Calculated properties

According to r2SCAN, NbB3 (C2/c, No. 15) (face: (1 1 5)) has an A({115})/A_total from the Wulff construction of 22 %.